crystal	space group	functional	result	expt.
Na4SnS4	P-421c	r2SCAN+rVV10	density 2.69 g/cm³; energy above competing phases -26 meV/atom; cohesive energy 3.41 eV/atom	density 2.64 g/cm³ (tetragonal, experimental density)
Rb4OI2	I4/mmm	GGA-PBE	density 3.45 g/cm³; energy above competing phases -3 meV/atom; cohesive energy 2.56 eV/atom	-
Na3WN3	Aem2	r²SCAN	density 4.53 g/cm³; cohesive energy 4.23 eV/atom	-
Sr2GaMoO6	R-3	r²SCAN	density 6.02 g/cm³; energy above competing phases 25 meV/atom; cohesive energy 5.55 eV/atom; states at Fermi level 0.12 per eV per atom	-
K2Ta3Cl9	C2/m	r2SCAN+rVV10	density 4.52 g/cm³; energy above competing phases -38 meV/atom; cohesive energy 4.57 eV/atom	-
Cs4HgBiP	R3m	GGA-PBE	density 4.35 g/cm³; energy above competing phases -14 meV/atom; cohesive energy 1.68 eV/atom	-
RbInBr4	I41/a	r2SCAN+rVV10	density 3.93 g/cm³; energy above competing phases 20 meV/atom; cohesive energy 2.92 eV/atom	-
Ag2Cr4O13	P1	r2SCAN+U	density 3.59 g/cm³; energy above competing phases 38 meV/atom	-